Simulation summary

| formula | symmetry | method | result |
|---|---|---|---|
| Bi3O4F | R-3m | r2SCAN | distance between the nearest bismuth and oxygen atoms 2.12 Å; distance between the nearest bismuth and fluorine atoms 2.80 Å |
| LuTc4Ge2 | Cmmm | r2SCAN | first-neighbor distance r(Ge–Ge) 2.44 Å; first-neighbor distance r(Tc–Tc) 2.52 Å; distance between the nearest lutetium and germanium atoms 3.13 Å |
| TaNb14Rh | P4/mmm | r2SCAN | distance between the nearest niobium and rhodium atoms 2.82 Å; first-neighbor distance r(Nb–Nb) 2.83 Å; distance between the nearest tantalum and niobium atoms 2.85 Å |
| MnKBr₂F | P4/mmm | r2SCAN+U+rVV10 | distance between the nearest manganese and fluorine atoms 2.02 Å; distance between the nearest manganese and bromine atoms 2.73 Å; distance between the nearest potassium and bromine atoms 3.40 Å |
| TlRbAsS₃ | C2/m | r2SCAN+rVV10 | distance between the nearest arsenic and sulfur atoms 2.14 Å; distance between the nearest thallium and sulfur atoms 2.95 Å; distance between the nearest rubidium and sulfur atoms 3.33 Å |
| SnNi | Pbam | r2SCAN | distance between the nearest nickel and tin atoms 2.52 Å; first-neighbor distance r(Ni–Ni) 2.59 Å |
| Au₂Ru₃Y₈ | Cmmm | r2SCAN | distance between the nearest yttrium and ruthenium atoms 2.92 Å; distance between the nearest yttrium and gold atoms 3.04 Å |
| PuInCl₅ | C2/c | r2SCAN+rVV10 | distance between the nearest plutonium and chlorine atoms 2.54 Å; distance between the nearest indium and chlorine atoms 3.09 Å |
| AlFe₄Si₃ | P4/mmm | r2SCAN | distance between the nearest iron and silicon atoms 2.36 Å; distance between the nearest iron and aluminum atoms 2.40 Å |
| NaReO2F2 | Cmcm | r2SCAN | distance between the nearest rhenium and oxygen atoms 1.84 Å; distance between the nearest rhenium and fluorine atoms 2.03 Å; distance between the nearest sodium and fluorine atoms 2.36 Å |
| In₃Au₁₀ | P6₃/m | r2SCAN | first-neighbor distance r(Au–Au) 2.90 Å; distance between the nearest gold and indium atoms 2.92 Å |
| C₁₂H₁₈CdN₂O₆ | C2/c | r2SCAN+rVV10 | distance between the nearest hydrogen and oxygen atoms 1.01 Å; distance between the nearest hydrogen and carbon atoms 1.09 Å; distance between the nearest carbon and oxygen atoms 1.25 Å; distance between the nearest nitrogen and carbon atoms 1.29 Å; distance between the nearest cadmium and oxygen atoms 2.21 Å |
| BaCaO₂H₂Cl₂ | P3m1 | r2SCAN | distance between the nearest oxygen and hydrogen atoms 0.97 Å; distance between the nearest calcium and oxygen atoms 2.46 Å; distance between the nearest barium and oxygen atoms 2.55 Å; distance between the nearest hydrogen and chlorine atoms 2.80 Å |
| Mn₂Sc | Cmcm | r2SCAN | first-neighbor distance r(Mn–Mn) 2.55 Å; distance between the nearest scandium and manganese atoms 2.95 Å |
| KRbCs₄Sb₂ | P6̄m2 | r2SCAN+rVV10 | distance between the nearest potassium and antimony atoms 3.62 Å; distance between the nearest rubidium and antimony atoms 3.62 Å; first-neighbor distance r(Cs–Cs) 3.91 Å |
| TiMn₆O₁₂ | P1̄ | r2SCAN+U | distance between the nearest manganese and oxygen atoms 1.87 Å; distance between the nearest titanium and oxygen atoms 1.88 Å |
| Rh₂MgGe₂ | P2₁/m | r2SCAN | distance between the nearest rhodium and germanium atoms 2.37 Å; distance between the nearest magnesium and rhodium atoms 2.71 Å |
| B1 LaN | - | r2SCAN | distance between the nearest lanthanum and nitrogen atoms 2.65 Å |
| InAuSr | Pnma | r2SCAN | distance between the nearest gold and indium atoms 2.88 Å; distance between the nearest strontium and gold atoms 3.23 Å |
| Al₃Nb₂Ti₄C₃ | C2/c | r2SCAN | distance between the nearest titanium and carbon atoms 2.11 Å; distance between the nearest niobium and carbon atoms 2.15 Å; distance between the nearest titanium and aluminum atoms 2.86 Å |
| SnRbCsTe₂Se | C2/m | r2SCAN+rVV10 | distance between the nearest tin and selenium atoms 2.48 Å; distance between the nearest tin and tellurium atoms 2.69 Å; distance between the nearest rubidium and selenium atoms 3.44 Å; distance between the nearest cesium and selenium atoms 3.64 Å |
| Ca4Pt3Ge | Pmm2 | r2SCAN | distance between the nearest platinum and germanium atoms 2.47 Å; first-neighbor distance r(Pt–Pt) 2.74 Å; distance between the nearest calcium and platinum atoms 2.87 Å |
| MnBPO₆H₂ | P3₁21 | r2SCAN+U | distance between the nearest hydrogen and oxygen atoms 0.97 Å; distance between the nearest boron and oxygen atoms 1.45 Å; distance between the nearest phosphorus and oxygen atoms 1.52 Å; distance between the nearest manganese and oxygen atoms 2.15 Å |
| AuY₆S₅ | C2/m | r2SCAN | distance between the nearest yttrium and sulfur atoms 2.76 Å; distance between the nearest yttrium and gold atoms 2.83 Å |